{"formula": "w-AlN", "case": "Ti–H complex (Ti_Al–H_i), net spin 1 μB at charge +1 and 0 μB at charge 0, in a metastable form at charge +1", "xc": "HSE06 + one-dimensional multiphonon theory", "remark": "one charge is never the lowest (negative U); such values missed their lab check badly, and real capture can be far faster", "direct multiphonon hole capture cross-section at 300 K, charge state 0 [cm²]": 4.3e-16, "direct multiphonon hole capture cross-section at 150 K, charge state 0 [cm²]": 5.8e-16, "direct multiphonon hole capture cross-section at 450 K, charge state 0 [cm²]": 3.7e-16, "Cp (300 K, direct multiphonon capture, defect charge q = 0 before capture) [cm³/s]": 4e-09, "activation energy of the hole capture cross section near 300 K for charge state 0 [eV]": -0.01}
{"formula": "wurtzite GaN", "sg": "No. 186", "case": "Al–vacancy complex (Al_Ga–V_Ga), net spin 2 μB at charge -1 and 1 μB at charge -2", "xc": "HISS + one-dimensional multiphonon theory with HSE06 coupling", "remark": "from an extrapolated curve; such values missed their lab check badly, and real capture can be far faster", "direct multiphonon electron capture cross-section at 300 K, charge state -1 [cm²]": 1.5e-22}